* MgHfIrAl (space group F-43m, No. 216), on the lattice of MgHfIrGa: r²SCAN (remark: without LO-TO splitting) top optical phonon 334 cm-1
* InSn2 (space group Fmmm, No. 69): HSE density of states within about 0.2 eV of the Fermi level 0.418 states/eV per atom, mean Fermi velocity 13.34 10⁵ m/s
* Y2ZrScP2 (space group Immm, No. 71): r2SCAN+D3(BJ) energy of formation -1.2 eV/atom
* BaHfAu2Ga2 (space group P-6m2, No. 187): r²SCAN lattice constant a 4.476 Å, lattice constant c 7.894 Å, density 10.30 g/cm³, mean distance to the nearest neighbour 2.807 Å
* TiGaSi (space group Cmcm, No. 63), -1.2% biaxial strain in the (001) plane: HSE density of states within about 0.2 eV of the Fermi level 0.334 states/eV per atom, energy relative to the unstrained cell 3.639 meV/atom, mean in-plane stress, positive in tension -3.285 GPa
* Cu2Au2Ag (space group C2/c): AM05 (remark: doubtful: it includes the strain energy of another functional's geometry) energy of formation 0.0 eV/atom
* TaNbWMo (space group I4/mmm, No. 139): HSE12s volume 17 Å³/atom
* Ca2ScTaO6 (space group I4/m, No. 87): r²SCAN calculated smallest direct gap 4.191 eV